Computed values

[DFT-r2SCAN] triclinic ordered Cs0.75K0.25AgO (space group P1): theoretical minimum direct energy gap = 1.776 eV
[DFT-PBEsol] GaPSSe3 (space group P1): theoretical minimum direct energy gap = 1.800 eV
[MS-B86bl] rhombohedral AlZnAsS (space group R3m), -3.6% biaxial strain in the (0001) plane: volume = 20.6 Å³/atom
[optPBE-vdW] orthorhombic ordered Ga0.75Al0.25P0.5Sb0.5 (space group Pmm2): volume = 25.4 Å³/atom
[PBEsol+DMFT] tetragonal Ga2CoSe4 (space group I-42m), -1.5% biaxial strain in the (001) plane: largest persistent d-electron local moment in the paramagnet = 2.832 Bohr magnetons, max. instantaneous d moment = 2.872 Bohr magnetons
[HSE06+D3(BJ)] monoclinic P (space group P2/m), +1% uniaxial strain along [010], other dimensions held: electronic density of states near the Fermi level (within about 0.2 eV) = 0.002 states/eV per atom, E(ε) − E(0) = 1.280 meV atom⁻¹, uniaxial normal stress (compression negative) = 2.248 GPa
[DFT-r2SCAN] LaGe (space group Pnma): E_f = -0.93 eV/atom
[SCAN] ZrVMo (space group Imma) (remark: doubtful: it includes the strain energy of another functional's geometry): E_f = -0.13 eV/atom